Calculations on tetragonal MnLaSiN (#129) (-3.6% axial strain in the [001] direction) with BEEF-vdW yield a total energy per atom referenced to zero strain of 13.76 meV/atom and a stress along the uniaxial loading direction (positive for tension) of -7.687 GPa.

Calculations on Cs4CdZnGe2 (C2/m) with MACE-MPA-0 (machine-learned potential) yield a ΔEf of -0.08 eV per atom.

With DFT-HSE06, we obtain for monoclinic AuHf5 (#12) (in the unit cell of Nb5Au) a density of states within about 0.2 eV of the Fermi energy of 0.930 states/eV per atom.

Calculations on PdAuCu2In8 (I4/mmm) with PET-OMat-S (machine-learned potential) (remark: without LO-TO splitting) yield a highest-frequency Γ mode without LO–TO splitting of 160 1/cm.

Calculations on monoclinic MgSiN2 (#8) (in the unit cell of MgGeN2) with DFT-PBEsol (remark: doubtful) yield a hole effective mass (harmonic mean over directions) of 1.426 m_e.

With DFT-r2SCAN, we obtain for trigonal Fe2Si (#164) (biaxial ε∥ = +0.5%, (0001) plane) (remark: doubtful) a density of states within about 0.2 eV of the Fermi energy of 0.360 states/eV per atom, a spin polarization around the Fermi energy of 66.32 % and a maximum atom-resolved spin moment of 2.756 μB.

Calculations on rhombohedral NbBi2CaO6 (#146) with DFT-HSE06 yield a calculated energy band gap of 0.00 eV.

Calculations on rhombohedral Ru2LuLaO6 (#146) with revTPSS yield a density of states within about 0.2 eV of the Fermi energy of 0.492 states/eV per atom, a spin polarization around the Fermi energy of -95.36 % and a maximum atom-resolved spin moment of 0.817 μB.

Calculations on V6MoFe (P4/mmm) with PET-OMat-S (machine-learned potential) yield a cell volume per atom of 13.2 Å3/atom.

With DFT-HSE06, we obtain for rock salt YN (#225) a calculated energy band gap of 1.09 eV. Measurements on it find a band gap of 1.5 eV.

Calculations on monoclinic Al6Cu3Ni2Co (#6) (under biaxial strain of +4.5% in the (001) plane, other dimensions fixed) with DFT-PBEsol yield a net spin moment of 0.02 μ_B/atom.

Calculations on tetragonal PdHfSc2 (#123) with MS0 yield a cell volume per atom of 20.4 Å3/atom.

With SOGGA, we obtain for orthorhombic Na2SrSiTe4 (#23) an electron effective mass of 0.35 m_e.

Calculations on trigonal V2MgSr3O9 (#164) with PBE+U yield a maximum atom-resolved spin moment of 0.000 μB.

Calculations on monoclinic C6N4 (#14) (biaxial ε∥ = +0.8%, (010) plane) with HSE06+D3(BJ) yield a calculated minimum vertical band gap of 3.049 eV.

With DFT-r2SCAN, we obtain for trigonal TaMoTiO6 (#163) (+3% axial strain in the [11-20] direction) a cell volume per atom of 11.4 Å3/atom.